DFT results

According to PBEsol, hexagonal Ca4O9Ta2 (P63/m, hexagonal) (remark: without LO-TO splitting) has a highest optical phonon frequency at Γ of 807 cm⁻¹.
According to PBEsol+DMFT, triclinic NbTa4 (P-1, triclinic) has a largest long-lived d-shell local moment in the paramagnetic state of 0.128 Bohr magnetons, a maximum equal-time d-shell moment of 1.728 Bohr magnetons and a quasiparticle mass renormalisation of 1.023.
At the r2SCAN level, TiMo (Fd-3m) shows an electron-phonon resistivity at 300 K of 29.2 micro-ohm cm.
According to PBEsol, cubic CsKTe (F-43m, cubic) has a νH of 0.343, a longitudinal sound velocity vl (polycrystalline) of 2.394 km/s, a polycrystalline transverse sound velocity of 1.171 km/s and an elastic Debye temperature θD of 105.8 K.
At the HSE06 level, cubic Ge2Pt (Fm-3m, cubic) (on the lattice of PtSn2) shows a density of states within about 0.2 eV of the Fermi energy of 0.420 states/eV per atom and a Fermi-surface average of vF of 8.670 10⁵ m/s.
At the vdW-DF2 level, tetragonal CsHSe (I4mm, tetragonal) (remark: doubtful) shows a hole conductivity effective mass (directional harmonic mean) of 1.057 m_e.
At the r2SCAN level, cubic AuSbSr2 (Fm-3m, cubic) shows a length of lattice vector a of 7.889 angstrom, a crystal density of 6.683 g cm⁻³ and an average nearest-neighbour interatomic distance of 3.416 angstrom.
According to SOGGA11, orthorhombic CaO6SrTi2 (Pmc21, orthorhombic) (remark: doubtful: it includes the strain energy of another functional's geometry) has a formation energy of -2.66 eV atom⁻¹.
At the r2SCAN level, LiMgPtBi (F-43m) shows a compression modulus of 82 GPa.
According to r2SCAN, SrPbSe2 (R-3m) has a formation energy of -1.51 eV atom⁻¹.
According to PBEsol, hexagonal In3Ni2Sr (P6/mmm, hexagonal) has a density of states within about 0.2 eV of the Fermi energy of 0.680 states/eV per atom, a G_VRH of 34.68 GPa, a Young's modulus (Voigt–Reuss–Hill average) of 90.50 GPa, a second-order elastic constant C11 of 108.0 GPa, a second-order elastic constant C12 of 43.44 GPa and a second-order elastic constant C13 of 71.91 GPa.
At the HSEsol level, trigonal O5STi3 (P31m, trigonal) shows a calculated energy gap of 3.32 eV.